DFT results

rhombohedral In₂Ga₃Al₂P₇ (space group R3m, #160) was studied in HSE06, where its formation energy per atom equals -0.49 eV per atom.